Computed values

Compound; Space group; Case; Theory; Result
Fe2RhCo (110); #123; 6.1-Å-thick slab; GGA-PBEsol; "average distance from each atom to its closest neighbor 2.437 Å; distance between the top and bottom atomic planes of the slab 4.104 Å; shortest interatomic distance 2.356 Å"
Gd2O2Se; P-3m1; (11-20) surface, 7.7 Å film; GGA-PBEsol; "average distance from each atom to its closest neighbor 2.338 Å; distance between the top and bottom atomic planes of the slab 6.171 Å; shortest interatomic distance 2.177 Å"
SrMgSe2 (110); #123; 5.9-Å-thick slab; r2SCAN meta-GGA; "average distance from each atom to its closest neighbor 2.767 Å; distance between the top and bottom atomic planes of the slab 3.186 Å; shortest interatomic distance 2.557 Å"
ordered In0.5Ga0.5As0.5Sb0.5 (11-20); #160; 4.3-Å-thick slab; DFT-LDA; "average distance from each atom to its closest neighbor 2.495 Å; distance between the top and bottom atomic planes of the slab 3.109 Å; shortest interatomic distance 2.377 Å"
L10 NiMn (110); #123; 12.3-Å-thick slab; GGA-PBE; "average distance from each atom to its closest neighbor 2.487 Å; distance between the top and bottom atomic planes of the slab 10.32 Å; shortest interatomic distance 2.413 Å"
WAl4; I4/m; (110) surface, 13.9 Å film; GGA-PBE; "average distance from each atom to its closest neighbor 2.675 Å; distance between the top and bottom atomic planes of the slab 12.83 Å; shortest interatomic distance 2.639 Å"
4H-SnS2; P63mc; sheet, 5 layers; PBE+D3(BJ); "average distance from each atom to its closest neighbor 2.580 Å; thickness between the outermost atoms 26.30 Å; average interlayer spacing 5.836 Å"
Ag (10-11); #166; 12.3-Å-thick slab; GGA-PBEsol; "average distance from each atom to its closest neighbor 2.830 Å; distance between the top and bottom atomic planes of the slab 10.71 Å; shortest interatomic distance 2.788 Å"